amorphous indium-gallium oxide (1:5 In:Ga), Ga atom (bonded to 6 O at 1.88 to 2.15 Å), quenched sample no. 1, free of defects by DFT (r2SCAN) (remark: such values missed their lab check; a learned potential made the glass) → ⁷¹Ga quadrupolar coupling constant C_Q 11.7 MHz, EFG asymmetry parameter η 0.78
InGaZnO₄ (amorphous, low density, 5.53 g/cm³), Ga atom (bonded to 5 O; 3.40 Å from the defect) at an O vacancy holding one H (charge +1; as H on metal; the missing O was bonded to 1 Ga and 2 Zn; nearest metals Zn at 2.1 Å, Ga at 2.2 Å, Zn at 2.5 Å, Zn at 3.3 Å and Ga at 3.8 Å) by DFT (r2SCAN) (remark: such values missed their lab check; a learned potential made the glass; includes a lasting rearrangement of the glass) → ⁷¹Ga quadrupolar coupling constant C_Q 12.2 MHz, EFG asymmetry parameter η 0.23
amorphous Ga₂O₃, Ga atom (bonded to 5 O; to 4 O without the defect; 3.47 Å from the defect) at an O vacancy (charge +2; the missing O was bonded to 3 Ga; nearest metals Ga at 2.4 Å, Ga at 2.5 Å, Ga at 2.6 Å, Ga at 3.5 Å and Ga at 3.5 Å) by HSE06 on r2SCAN geometries (remark: such values missed their lab check; a learned potential made the glass; includes a lasting rearrangement of the glass) → ⁷¹Ga quadrupolar coupling constant C_Q -37.1 MHz
amorphous indium-gallium oxide (1:1 In:Ga), Ga atom (bonded to 4 O; 2.67 Å from the defect) at interstitial H (charge -1; as H on metal; nearest metals Ga at 1.6 Å, In at 1.9 Å, Ga at 2.7 Å, In at 2.9 Å and Ga at 3.0 Å) by HSE06 on r2SCAN geometries (remark: such values missed their lab check; a learned potential made the glass; usually not the lowest form at this charge) → ⁷¹Ga quadrupolar coupling constant C_Q 15.9 MHz
non-crystalline In–Ga–Zn oxide with [In]:[Ga]:[Zn] = 2:1:1, Ga atom (bonded to 4 O; 2.65 Å from the defect) at an O vacancy (charge +2; the missing O was bonded to 2 In and 1 Ga; nearest metals In at 2.2 Å, Ga at 2.7 Å, Zn at 2.7 Å, In at 2.7 Å and Zn at 3.0 Å) by HSE06 on r2SCAN geometries (remark: such values missed their lab check; a learned potential made the glass) → ⁷¹Ga quadrupolar coupling constant C_Q -29.1 MHz
non-crystalline In–Ga–Zn oxide with [In]:[Ga]:[Zn] = 1:1:2, Ga atom (bonded to 4 O; 3.69 Å from the defect) at an O vacancy holding one H (charge -1; as H on metal; the missing O was bonded to 1 In, 1 Ga and 2 Zn; nearest metals Zn at 1.9 Å, Zn at 1.9 Å, In at 2.5 Å, Ga at 2.9 Å and In at 3.4 Å) by DFT (r2SCAN) (remark: such values missed their lab check; a learned potential made the glass; it may ionize in a larger cell; metals trap two of the electrons, and in HSE06 such forms are almost never as stable as charge +1; includes a lasting rearrangement of the glass) → ⁷¹Ga quadrupolar coupling constant C_Q 20.9 MHz, EFG asymmetry parameter η 0.28
non-crystalline In–Ga–Zn oxide with [In]:[Ga]:[Zn] = 1:4:1, Ga atom (bonded to 4 O; 2.42 Å from the defect) at interstitial H (charge -1; as a hydroxyl; nearest metals Ga at 2.4 Å, Ga at 2.5 Å, In at 2.6 Å, Ga at 2.7 Å and In at 2.9 Å) by DFT (r2SCAN) (remark: such values missed their lab check; a learned potential made the glass; metals trap two of the electrons, and in HSE06 such forms are almost never as stable as charge +1; includes a lasting rearrangement of the glass) → ⁷¹Ga quadrupolar coupling constant C_Q 11.3 MHz, EFG asymmetry parameter η 0.46
non-crystalline In–Ga–Zn oxide with [In]:[Ga]:[Zn] = 2:2:1, Ga atom (bonded to 4 O at 1.80 to 1.88 Å) (the higher in coupling of 2 such), quenched sample no. 6, free of defects by HSE06 on r2SCAN geometries (remark: such values missed their lab check; a learned potential made the glass) → ⁷¹Ga quadrupolar coupling constant C_Q 19.9 MHz
non-crystalline In–Ga–Zn oxide with [In]:[Ga]:[Zn] = 1:1:4, Ga atom (bonded to 4 O; 2.35 Å from the defect) at interstitial H (charge -1; as H on metal; nearest metals In at 1.8 Å, Ga at 2.4 Å, Zn at 2.6 Å, Zn at 2.7 Å and Ga at 3.3 Å) by HSE06 on r2SCAN geometries (remark: such values missed their lab check; a learned potential made the glass; usually not the lowest form at this charge) → ⁷¹Ga quadrupolar coupling constant C_Q -26.5 MHz
non-crystalline In–Ga–Zn oxide with [In]:[Ga]:[Zn] = 10:1:1, Ga atom (bonded to 4 O at 1.82 to 1.84 Å), quenched sample no. 1, free of defects by HSE06 on r2SCAN geometries (remark: such values missed their lab check; a learned potential made the glass) → ⁷¹Ga quadrupolar coupling constant C_Q -12.2 MHz
non-crystalline In–Ga–Zn oxide with [In]:[Ga]:[Zn] = 1:3:6, Ga atom (bonded to 4 O; 3.88 Å from the defect) at an O vacancy holding one H (charge +1; as H on metal; the missing O was bonded to 1 In and 2 Zn; nearest metals Zn at 1.9 Å, In at 2.1 Å, Zn at 2.4 Å, Zn at 3.0 Å and Zn at 3.0 Å) by HSE06 on r2SCAN geometries (remark: such values missed their lab check; a learned potential made the glass) → ⁷¹Ga quadrupolar coupling constant C_Q 27.0 MHz
amorphous indium-gallium oxide (1:2 In:Ga), Ga atom (bonded to 4 O at 1.79 to 1.91 Å), quenched sample no. 2, free of defects by r2SCAN with semicore states (remark: such values missed their lab check; a learned potential made the glass; the sign means little, as η is near 1) → ⁷¹Ga quadrupolar coupling constant C_Q -19.8 MHz
amorphous gallium-zinc oxide (5:1 Ga:Zn), Ga atom (bonded to 5 O; 3.98 Å from the defect) at an O vacancy holding one H (charge +1; as H on metal; the missing O was bonded to 3 Ga; nearest metals Ga at 2.0 Å, Ga at 2.4 Å, Ga at 2.5 Å, Ga at 3.1 Å and Zn at 3.5 Å) by LAK on r2SCAN geometries (remark: such values missed their lab check; a learned potential made the glass; the sign means little, as η is near 1) → ⁷¹Ga quadrupolar coupling constant C_Q 11.7 MHz
amorphous Ga-Zn oxide (Ga:Zn = 1:1), Ga atom (bonded to 4 O at 1.76 to 1.96 Å), defect-free, quenched sample 2 by HSE06 on r2SCAN geometries (remark: such values missed their lab check; a learned potential made the glass) → ⁷¹Ga quadrupolar coupling constant C_Q 28.0 MHz
amorphous In-Ga oxide (In:Ga = 3:1), Ga atom (bonded to 4 O at 1.78 to 1.91 Å), defect-free, quenched sample 2 by LAK on r2SCAN geometries (remark: such values missed their lab check; a learned potential made the glass) → ⁷¹Ga quadrupolar coupling constant C_Q -18.9 MHz
non-crystalline In–Ga–Zn oxide with [In]:[Ga]:[Zn] = 1:2:1, Ga atom (bonded to 5 O at 1.89 to 2.02 Å), quenched sample no. 1, free of defects by LAK on r2SCAN geometries (remark: such values missed their lab check; a learned potential made the glass) → ⁷¹Ga quadrupolar coupling constant C_Q 14.9 MHz
non-crystalline In–Ga–Zn oxide with [In]:[Ga]:[Zn] = 2:3:1, Ga atom (bonded to 4 O; 3.76 Å from the defect) at interstitial H (charge -1; as H on metal; nearest metals Ga at 1.6 Å, In at 2.2 Å, Ga at 3.0 Å, Zn at 3.0 Å and Ga at 3.3 Å) by HSE06 on r2SCAN geometries (remark: such values missed their lab check; a learned potential made the glass; usually not the lowest form at this charge; includes a lasting rearrangement of the glass) → ⁷¹Ga quadrupolar coupling constant C_Q -13.0 MHz
amorphous In-Ga-Zn oxide (In:Ga:Zn = 1:3:2), Ga atom (bonded to 4 O at 1.80 to 1.86 Å) (the lower in coupling of 2 such), defect-free, quenched sample 4 by HSE06 on r2SCAN geometries (remark: such values missed their lab check; a learned potential made the glass) → ⁷¹Ga quadrupolar coupling constant C_Q -13.5 MHz